With HSE06+D3(BJ), we obtain for Hf4Au4BiSb3 (Fmm2, orthorhombic) a near-Fermi-level density of states (DOS, window half-width ≈ 0.4 eV) of 0.347 states/eV per atom.
With PBEsol+U, we obtain for Fe2BiSbO8 (Immm, orthorhombic) a near-Fermi-level density of states (DOS, window half-width ≈ 0.4 eV) of 0.261 states/eV per atom and a largest local magnetic moment (spin contribution) of 4.164 Bohr magnetons.
With rev-vdW-DF2, we obtain for Ta4MoSSe9 (R3m) (-1.2% biaxial strain in the (0001) plane) a near-Fermi-level density of states (DOS, window half-width ≈ 0.4 eV) of 0.526 states/eV per atom.
Calculations on Hf6NO (P-3, trigonal) (-1% biaxial strain in the (0001) plane) with r²SCAN yield a near-Fermi-level density of states (DOS, window half-width ≈ 0.4 eV) of 0.467 states/eV per atom, a total energy per atom referenced to zero strain of 3.268 meV/atom and an average in-plane stress (tensile positive) of -3.124 GPa.
Calculations on HfCo6Ge6 (P6/mmm, hexagonal) with MS0 yield a near-Fermi-level density of states (DOS, window half-width ≈ 0.4 eV) of 0.451 states/eV per atom.
With r²SCAN, we obtain for CrPt2Ga (P4/mmm, tetragonal) a near-Fermi-level density of states (DOS, window half-width ≈ 0.4 eV) of 0.310 states/eV per atom, a Hill-averaged shear modulus GH of 84.29 GPa, an E_VRH of 220.9 GPa, a largest local magnetic moment (spin contribution) of 3.603 Bohr magnetons, a Poisson's ratio (Voigt–Reuss–Hill average) of 0.310 and a polycrystalline longitudinal elastic wave velocity vl of 4.615 km s⁻¹.
With r²SCAN, we obtain for NbW2Mo8 (C2/m, monoclinic) (-1.2% biaxial strain in the (001) plane) a near-Fermi-level density of states (DOS, window half-width ≈ 0.4 eV) of 0.517 states/eV per atom, a total energy per atom referenced to zero strain of 6.513 meV/atom and an average in-plane stress (tensile positive) of -5.232 GPa.
With AM05, we obtain for ε1-tricopper germanide (Pmmn, orthorhombic) a near-Fermi-level density of states (DOS, window half-width ≈ 0.4 eV) of 0.269 states/eV per atom.
Calculations on Sc4GeSe3 (P2/c) (-3% biaxial strain in the (001) plane) with GGA-PBEsol yield a near-Fermi-level density of states (DOS, window half-width ≈ 0.4 eV) of 0.388 states/eV per atom, a total energy per atom referenced to zero strain of 15.81 meV/atom and an average in-plane stress (tensile positive) of -4.266 GPa.
Calculations on ordered SnSSe0.25Te0.75 (P3m1, trigonal) (-1% biaxial strain in the (0001) plane) with HSE06+D3(BJ) yield a near-Fermi-level density of states (DOS, window half-width ≈ 0.4 eV) of 0.187 states/eV per atom.
Calculations on W2Re2Se5Te3 (P3m1) with rev-vdW-DF2 yield a near-Fermi-level density of states (DOS, window half-width ≈ 0.4 eV) of 0.485 states/eV per atom, a spin polarization near EF of 6.77 % and a largest local magnetic moment (spin contribution) of 0.485 Bohr magnetons.
Calculations on Mo3VSe4Te4 (Pm) with r2SCAN+rVV10 yield a near-Fermi-level density of states (DOS, window half-width ≈ 0.4 eV) of 0.354 states/eV per atom.
Calculations on Hf2Zr2Pt3Au (Amm2, orthorhombic) with r²SCAN yield a near-Fermi-level density of states (DOS, window half-width ≈ 0.4 eV) of 0.795 states/eV per atom and a ΔE relative to the I4mm configuration of -10.54 meV/atom.
With vdW-DF3-opt2, we obtain for Hf2ZrNi4Si4 (Immm, orthorhombic) a near-Fermi-level density of states (DOS, window half-width ≈ 0.4 eV) of 0.378 states/eV per atom.
Calculations on Ni3AgCu4In4 (P3m1) with GGA-PBEsol yield a near-Fermi-level density of states (DOS, window half-width ≈ 0.4 eV) of 0.454 states/eV per atom.
Calculations on PdGe2 (Cmce, orthorhombic) with HISS yield a near-Fermi-level density of states (DOS, window half-width ≈ 0.4 eV) of 0.281 states/eV per atom.
With GGA-PBEsol, we obtain for CrPt2Cd (P4/mmm, tetragonal) a near-Fermi-level density of states (DOS, window half-width ≈ 0.4 eV) of 0.701 states/eV per atom and a largest local magnetic moment (spin contribution) of 2.069 Bohr magnetons.
With DFT-LDA, we obtain for Cu2MoSe4 (Aem2) a near-Fermi-level density of states (DOS, window half-width ≈ 0.4 eV) of 0.534 states/eV per atom.
With r²SCAN, we obtain for Ga6AlSb6As (R3m) (at 2 GPa) a near-Fermi-level density of states (DOS, window half-width ≈ 0.4 eV) of 0.043 states/eV per atom.
Calculations on Pt3AuSn8 (R-3) with mBEEF yield a near-Fermi-level density of states (DOS, window half-width ≈ 0.4 eV) of 0.478 states/eV per atom.
With GGA-PBEsol, we obtain for MoCu3S4 (Imm2, orthorhombic) a near-Fermi-level density of states (DOS, window half-width ≈ 0.4 eV) of 0.435 states/eV per atom, a spin polarization near EF of 4.42 %, a largest local magnetic moment (spin contribution) of 0.289 Bohr magnetons and a ΔE relative to the P-43m configuration of 54.20 meV/atom.
Calculations on Ti5Pb3 (P63/mcm, hexagonal) (+1.2% uniaxial strain along [0001]) with rSCAN yield a near-Fermi-level density of states (DOS, window half-width ≈ 0.4 eV) of 0.975 states/eV per atom.
Calculations on TaNb2MoS8 (P-6m2, hexagonal) with r2SCAN+rVV10 yield a near-Fermi-level density of states (DOS, window half-width ≈ 0.4 eV) of 0.508 states/eV per atom.
With r²SCAN, we obtain for Y2Co4SiGe (Amm2) (spins alternating (010) planes) a near-Fermi-level density of states (DOS, window half-width ≈ 0.4 eV) of 0.573 states/eV per atom, a largest local magnetic moment (spin contribution) of 1.285 Bohr magnetons and an energy difference ΔE relative to the calculation started from ferromagnetic (FM) order of 3.43 meV per Co atom.